Crystal  Space group  Case  Theory  Remark  Result
Sr₃Ti₂O₇:Zr (Ruddlesden-Popper structure, 2 Zr in place of Ti per 2 f.u.)  -  lowest arrangement found, stress-free, space group P21/m  r²SCAN+rVV10  not checked against measurements; its symmetry isn't settled  effective coordination number of Zr 6; largest deviation of Zr from its ideal lattice site 0.04 Å; average bond length at the Ti sites 1.958 Å; shortest nearest-neighbour bond length at Ti sites 1.939 Å; effective coordination number of Ti 6; largest deviation of Ti from its ideal lattice site 0.09 Å
the aqueous cleavage of the Si-C bond of Si(CH2SiH3)F2-CH2SiH3 (a cluster model of SiC or SiCO) by HF  -  3 further explicit waters, etchant at 1 mol/L, associative path  ωB97M-V/SMD//B3LYP-D4  this method missed its lab check; the change with temperature is unreliable  largest free energy barrier at 80 °C measured from the reactants or any preceding minimum 167.0 kJ/mol; lg(k/s⁻¹) per bond from Eyring theory at 80 °C and c(etchant) = 1 mol/L -11.8
amorphous SiO₂ with one OH group per six Si atoms (Si₃₆O₇₅H₆ model)  -  reaction Si-OH + NH3 → Si-NH2 + H2O of one molecule with one Si-OH bond, at one 1.62 Å bond picked for a low product, with the attacked Si bonded to 4 O, and the leaving O to 1 H and 1 Si at an angle of 114° to the bond  r²SCAN+rVV10  barely checked against measurements; the glass is a bond-switching model; other bonds change too; probably about 0.2 eV too low, to judge by coupled cluster on molecules; the highest of 2 saddles; includes the molecule's move from another atom, where it may react more easily  barrier height from the molecule's lowest-energy configuration adjacent to the bond 1.69 eV
RuCl3 adsorbed on Ru(0001)  -  -  rev-vdW-DF2  some starts fell apart, so it may be short-lived  adsorption-induced change in zero-point energy 0.02 eV; adsorbate net charge from Bader charge analysis -0.93 e; Δφ on adsorption at 1.02 nm² per adsorbate -0.15 eV; largest harmonic frequency of the adsorbed species 270 cm^-1
reaction Ir(MeCp)(chd)* + O* → Ir(cyclo[C(CH2)CHCHCHCH])(chd)* + OH* on Ir(111)  -  chd: 1,3-cyclohexadiene  harmonic transition-state theory on rev-vdW-DF2  this method missed its lab check on barriers  log10 of the forward rate constant in s⁻¹ at 200 °C, per site at unit coverages 3.3; log10 of the forward rate constant in s⁻¹ at 300 °C, per site at unit coverages 4.9; log10 of the forward rate constant in s⁻¹ at 400 °C, per site at unit coverages 6.1; 300 °C reverse rate constant per site at unit coverages, log10(k/s⁻¹) -16.1
wurtzite Ga0.75Sc0.25N with Gd on 4.17% of the cation sites  -  stress-free, one quasi-random Ga34Sc12Gd2N48 cell, single domain  r²SCAN+rVV10  this method missed its lab check  d33 piezoelectric coefficient 11.0 pm/V; d31 piezoelectric coefficient -4.4 pm/V; d15 piezoelectric coefficient -3.8 pm/V; effective d33,f of a film clamped by its substrate, along c 6.76 pm/V
BaPdSn₃  I4mm, tetragonal  r2SCAN structure  PBEsol  -  (ρ₀λ)_a, constant mean free path 17.3 ×10⁻¹⁶ Ω m²; resistivity–mean free path product for transport along c, constant-λ approximation 25.3 ×10⁻¹⁶ Ω m²; ρλ product (constant mean free path, from the direction-averaged conductivity) 19.3 ×10⁻¹⁶ Ω m²
CuGaZr  P6₃/mmc, hexagonal  r2SCAN structure  LAK + Boltzmann transport with a constant mean free path  the same calculation in r2SCAN missed its lab check; the lattice has imaginary phonons at 295 K in one or more functionals  ordinary RH at 295 K (H ∥ a, low-field limit, negative if electron-like) 0.824 ×10⁻¹⁰ m³/C; low-field ordinary Hall coefficient RH at 295 K for B ∥ c 4.64 ×10⁻¹⁰ m³/C; directionally averaged low-field Hall coefficient R0 at T = 295 K 2.10 ×10⁻¹⁰ m³/C